Ge(110):H, one H on each top Ge atom, after substituting Cl for 8.8 H per nm², reaction H(surface) + 1/2 Cl2(g) → Cl(surface) + 1/2 H2(g), 1.36 nm² cell / rev-vdW-DF2//r2SCAN+rVV10 (remark: r2SCAN+rVV10 missed its lab check on metals) / ΔEr averaged over coverage from 0 to this value -1.35 eV
the reaction AlH(CH3)2* → AlH(CH3)* + CH3* on Al/Cu-terminated η2-CuAl(001) (axes b < c < a) / optB88-vdW//rev-vdW-DF2 (remark: this method puts whole depositions too far uphill) / ΔE of reaction with adsorbates at infinite separation -0.39 eV
In-Ga-Zn oxide (amorphous, 2:1:2 metal atomic ratio), random atom, defect-free / r2SCAN ΔSCF (remark: not checked against measurements; a learned potential made the glass) / site-averaged Ga 2p CLS (14 sites, site BE minus mean Ga BE in the defect-free film) -0.05 eV / shift in Ga 2p core-electron binding energy (ΔCEBE) from the Ga average of the film without defects, minimum of 14 sites -0.39 eV / Ga 2p core-level binding energy shift relative to the Ga average in the defect-free film (maximum over 14 sites) 0.28 eV / 1σ of the Ga 2p CLS (N = 14 sites) 0.18 eV / average Ga 2p chemical shift for gallium bonded to 4 O (10 sites, relative to the mean gallium binding energy in the defect-free film) -0.01 eV / average Ga 2p chemical shift for gallium bonded to 5 O (4 sites, relative to the mean gallium binding energy in the defect-free film) -0.14 eV
post-reactive complex for MoF6 + Ga(CH3)3 → Mo(CH3)F5 + Ga(CH3)2F (ligand exchange, gas phase), singlet / ωB97X-D3(BJ) / scissile Mo–F bond distance 2.07 Å / Mo–F Mayer BO (bond cleaved in the reaction) 0.49 / scissile Ga–C bond distance 4.36 Å / Ga–C Mayer BO (bond cleaved in the reaction) 0.00 / Mo-C internuclear distance for the bond formed in going from reactants to products 2.13 Å / MBO of the Mo–C bond that forms in the reaction 1.10
bare (111) face of Cu2O, surface O atom (bonded to Cu, and to C and Ga of the adsorbate; 0.8 Å above the adsorbate-free surface's top heavy atom) beside reacted GaEt3 (split into C4H10Ga (on O) and C2H5CuO (with CuO from the slab, with no bond to the surface)), coverage 0.81 per nm² / r2SCAN+rVV10 (remark: another termination may be more stable; the surface is metastable, as it has a lower form; includes a rearrangement of the slab; other products may be lower) / d(O–Cu) 1.96 Å / oxygen–carbon bond distance to the adsorbate 1.44 Å / oxygen–gallium bond distance to the adsorbate 1.98 Å
zircon-type hafnium orthosilicate, Zr replacing Si, with the pure elements as reservoirs / r2SCAN with HSE06 band edges (remark: not converged with the cell's size; not checked against measurements) / midgap formation energy 1.18 eV / favoured charge state with the Fermi energy at the middle of the band gap 0.00 e
Ta at the Σ13 symmetric tilt grain boundary of fcc Cu with boundary plane (510) and tilt axis [001], one solute atom per 0.98 nm² / RPBE (remark: the same calculation in r2SCAN missed its lab check) / solute binding energy at the most stable site relative to a substitutional site in bulk Cu, negative if bound -0.78 eV
vacant O site near the boundary between non-crystalline Y2O3 and non-crystalline SiO2, 3.0 Å into the amorphous SiO2 from interface 1, at a site bonded to 2 Si / HISS (remark: one site in one model; a nearby site is lower; a lower state of another sort isn't counted; includes a wider rearrangement of the stack; not converged with the cell's size; the same calculation in HSE06 missed its lab check) / defect effective U parameter centered on charge state +1 -2.73 eV
single carbon atom on the (100) face of iron / RPBE (remark: not checked against measurements) / energy of adsorption from the free atom (negative for stable adsorption) -7.806 eV
Sn at the Rh(111)‖3C-SiC(111) coincidence interface, SiC being Si-terminated, one solute atom per 0.75 nm², matched at 4:3 surface cells, rotated by 30°, SiC strained by 0.7% and 0.7% / DFT (r2SCAN) (remark: this method missed its lab check; an idealized interface, with no sites tried inside the SiC; the conductor would break within itself first) / Rice-Wang change in work of separation per solute atom, solute on the Rh fracture surface (negative if embrittling) -1.27 eV / W_sep(segregated) − W_sep(clean), solute on the Rh free surface -0.27 J m-2
reaction ZrCpCl2* + AlH3Cl* → ZrHCpCl2* + AlH2Cl* on Al-terminated D023-ZrAl3(110) / harmonic transition-state theory on RPBE//rev-vdW-DF2 / lg(kf/s⁻¹) at 200 °C, site-normalised, unit coverages 1.0 / lg(kf/s⁻¹) at 300 °C, site-normalised, unit coverages 3.2 / lg(kf/s⁻¹) at 400 °C, site-normalised, unit coverages 4.7 / log₁₀(k_−1/s⁻¹), reverse step, per site with θ = 1 for each reacting adsorbate, T = 300 °C -1.2
cyclo[CCCH2CH2CCCH2CH]* + * → cyclo[CCCH2CH2CCCHCH]* + H* over Ir(100) / optB88-vdW//rev-vdW-DF2 (remark: the same calculation in rev-vdW-DF2 missed its lab check) / reaction barrier measured from the adsorbed reactant 1.18 eV